[DFT-r2SCAN] (100)-oriented Ho₂Al₃ surface [Fdd2]: work function φ = 3.56 eV
[DFT-r2SCAN] (001)-oriented Sr₂Pd₃As₃ surface [Cmcm]: work function φ = 1.91 eV
[DFT-r2SCAN] Y2N [R-3m], (10-14) surface: work function φ = 2.75 eV
[r²SCAN+rVV10] (011̄8)-oriented Ho₄Se₃ surface [R3̄m]: work function φ = 2.89 eV
[DFT-r2SCAN] LiCuIn4 [I422], (332) surface: work function φ = 3.54 eV
[DFT-r2SCAN] (013)-oriented Ti₃MnB₄ surface [Pmmm]: work function φ = 4.44 eV
[DFT-r2SCAN] (102)-oriented Ti₂VPd surface [P4/mmm]: work function φ = 4.25 eV
[r²SCAN+rVV10] (100)-oriented Nd₄GeS₃ surface [I4/mmm]: work function φ = 2.78 eV
[r²SCAN+rVV10] (102)-oriented Cu₃AsTe₄ surface [I4̄2m]: work function φ = 5.14 eV
[r²SCAN+D4] (001)-oriented TiTe₃ surface [P2₁/m]: work function φ = 4.79 eV
[DFT-r2SCAN] Ac3Rh2 [R-3c], (01-12) surface: work function φ = 2.51 eV
[DFT-r2SCAN] (011)-oriented W₁₁Al₄ surface [P1̄]: work function φ = 4.07 eV
[DFT-r2SCAN] (112̄2)-oriented Ni₅Si₃ surface [P6₃/mcm], non-spin-polarized: work function φ = 4.87 eV
[DFT-r2SCAN] (325̄1)-oriented Ta₆Nb surface [R3̄]: work function φ = 4.24 eV
[RPBE] (110)-oriented Rb₃Pt₄Tl₄ surface [I4̄3m]: work function φ = 1.90 eV
[r²SCAN+rVV10] (001)-oriented Zr₄AsTe₅ surface [C2/m]: work function φ = 5.03 eV
[r²SCAN+rVV10] (110)-oriented HfTaN₂ surface [P4/mmm]: work function φ = 2.64 eV
[r²SCAN+rVV10] Mg7Tl5 [C2/m], (31-3) surface: work function φ = 3.77 eV
[DFT-r2SCAN] (001)-oriented TiWSi surface [Pnma]: work function φ = 4.50 eV
[DFT-r2SCAN] auricupride (Cu₃Au), (111) face: work function φ = 4.89 eV
[DFT-r2SCAN] B19 TiPd [Pmma], (001) surface: work function φ = 4.41 eV
[r²SCAN+rVV10] B2 RuGa [Pm-3m], (221) surface: work function φ = 4.84 eV
[DFT-r2SCAN] Sr8Ga7 [P213], (100) surface: work function φ = 2.38 eV
[DFT-r2SCAN] β-ZrSi [Cmcm], (101) surface: work function φ = 4.13 eV
[DFT-r2SCAN] (112)-oriented YNiIn₂ surface [Cmcm], non-spin-polarized: work function φ = 4.00 eV
[r²SCAN+rVV10] (001)-oriented TaNi₂Te₂ surface [Pnma], non-spin-polarized: work function φ = 4.46 eV
[DFT-r2SCAN] La2Ni3Ir [R-3m], (10-11) surface, no spin: work function φ = 2.81 eV
[DFT-PBEsol] (201)-oriented CaLa₈Sc₇O₂₄ surface [P1̄]: work function φ = 5.75 eV
[DFT-r2SCAN] (0001)-oriented TaGe₂ surface [P6₂22]: work function φ = 4.43 eV
[DFT-r2SCAN] (011̄2)-oriented ordered W₀.₁₂₅Mo₀.₈₇₅ surface [R3̄m]: work function φ = 4.61 eV
[DFT-r2SCAN] (132)-oriented Mg₂TiIr₃ surface [Cmmm]: work function φ = 4.51 eV
[DFT-r2SCAN] (101)-oriented TiRhAs surface [Pnma]: work function φ = 3.93 eV